| crystal | space group | theory | result |
|---|---|---|---|
| orthorhombic SrIrRu | #74 | DFT (r2SCAN) | DOS within ~0.2 eV of E_F 1.188 states/eV per atom; G_Hill 38.32 GPa; modulus of elasticity (Hill average) 105.7 GPa; isotropic Poisson ratio (VRH) 0.379; polycrystalline P-wave velocity 4.204 km s⁻¹; transverse acoustic velocity v_T in polycrystalline form 1.857 km s⁻¹ |
| TiCoNi2Al4 | P4/mmm | LAK | DOS within ~0.2 eV of E_F 0.468 states/eV per atom |